When an As_Si-N_i pair in diamond cubic Si (Fd-3m) (charge +1, spin 1/2, about C1 symmetry, nucleus: Si with 1 N at 1.74 Å and 3 Si at 2.29 to 2.63 Å, with the most spin) is calculated with HSE06 (remark: this charge is never the stable one), the net unpaired spin inside the atomic Voronoi polyhedron is 0.425 electrons, the site-projected net spin of s character (PAW sphere) is 0.022 electrons, the site-projected net spin of p character (PAW sphere) is 0.149 electrons and the d-orbital spin population in the atom's PAW sphere is 0.002 electrons.